{"compound": "La2RhPd3In2", "space_group": "P3m1", "method": "r2SCAN", "shortest Rh–In bond length [Å]": 2.74, "shortest Pd–In bond length [Å]": 2.76, "shortest La–Rh bond length [Å]": 2.98, "shortest La–Pd bond length [Å]": 3.05}
{"compound": "CaTi11O20", "space_group": "P-1", "method": "r2SCAN+U", "formation enthalpy [eV per atom]": -3.25}